First-principles data

formula & symmetry & system & theory & remark & result & observed \\
\hline
IrRh$_3$La$_2$Si$_4$ & P-4m2 & 193Ir Mössbauer spectroscopy & r2SCAN & - & isomer shift at Ir nuclei with respect to a metallic Ir absorber 0.08 mm/s & - \\
PuRb$_2$Br$_2$Cl$_4$ & C2/m & - & r2SCAN+U & - & net spin moment 0.4 μB per atom & - \\
C$_2$H$_4$CdCl$_2$N$_4$ & P2$_1$/c & - & r2SCAN+rVV10 shifted to the HSE06 gap & - & optical absorption edge at 1 μm⁻¹ (direct transitions only) 5.74 eV; calculated excess of the optical onset over the energy gap 0.07 eV; optical absorption edge at 10 μm⁻¹ (direct transitions only) 5.92 eV; absorption coefficient at 589 nm from direct transitions 0.00 per μm; ideal solar cell efficiency for a 0.5 μm thick absorber with direct absorption only 0.0 % & - \\
IrSrO$_3$ & Cmcm & - & r2SCAN & - & mean atomic volume 12 A^3/atom & - \\
CeAgTeS & R-3m & - & r2SCAN+rVV10 shifted to the HSE06 gap & - & refractive index at 589 nm (E ⊥ c) 2.72; refractive index along the c axis at 589 nm 2.74 & - \\
K7Nb(SO4)6 & R-3 & - & r2SCAN + spin-orbit coupling & - & magnitude of the valence-band spin splitting 0.00 meV; valence-band spin-splitting constant 0.00 eV Å; conduction-band spin splitting 0.00 meV; coefficient α of the linear-in-k spin splitting in the conduction band 0.00 eV Å & - \\
Al$_2$Ir$_2$CoFeV$_2$ & P-4m2 & - & r2SCAN & - & ΔE$_f$ -0.6 eV atom⁻¹ & - \\
PmPrRb$_2$Se$_4$ & P2/m & - & r2SCAN+rVV10 & 4f levels left out & energy above the convex hull 1 meV per atom; theoretical density 4.97 g/cm^3 & - \\
SnBaO$_3$ & R-3 & - & r2SCAN & - & density-of-states mass of conduction electrons 0.40 m_e; electron effective density of states (Nc) at 300 K 6.3e+18 per cm³; splitting between the lowest and second-lowest conduction bands 2.71 eV; effective mass of holes 3.2 m_e; hole DOS effective mass 11 m_e; valence band effective density of states N$_v$ at 300 K 9.7e+20 per cm³ & - \\
MoSrO$_2$N & P4/mmm & - & r2SCAN & - & mean atomic volume 12 A^3/atom & - \\
Pt$_4$RhCa$_2$Ge$_3$ & P-4m2 & - & r2SCAN & - & ΔE$_f$ -0.7 eV atom⁻¹ & - \\
In$_5$Y & Cmmm & - & r2SCAN & - & absorption cross section per particle volume (C$_{abs}$/V) for a small sphere immersed in water, 400 to 700 nm 8.0 μm²/μm³; absorption cross section per particle volume (C$_{abs}$/V) for a small sphere immersed in water, 700 to 1350 nm 2.2 μm²/μm³ & - \\
Na$_2$C$_2$ & Immm & - & r2SCAN & - & energy above the convex hull 114 meV per atom; cohesive energy of the solid 4.23 eV atom⁻¹; theoretical density 1.65 g/cm^3 & Na2C2 (I41/acd): density = 1.575 g/cm³ (288 K) \\
Al$_2$ZnAu$_4$Cu & R-3m & - & r2SCAN & - & mean atomic volume 15 A^3/atom & - \\
SnMg$_3$Te$_4$ & P2/c & - & r2SCAN+rVV10 & - & 5s-projected electron count per Sn site in the occupied bands 1.9; DOS-weighted average of E − E$_{VBM}$ over occupied Sn 5s states -5.95 eV; 5p-projected electron count per Sn site in the occupied bands 1.9; 5s-projected electron count per Te site in the occupied bands 1.8; DOS-weighted average of E − E$_{VBM}$ over occupied Te 5s states -11.27 eV; 5p-projected electron count per Te site in the occupied bands 5.1 & - \\
Ag3NbO4 & C2/c & - & r2SCAN & - & dE_g/dP -54.3 meV/GPa; calculated bandgap volume deformation potential α$_V$ 2.69 eV; calculated volume deformation potential of the minimum direct band gap 1.47 eV; bulk modulus 49.5 GPa & - \\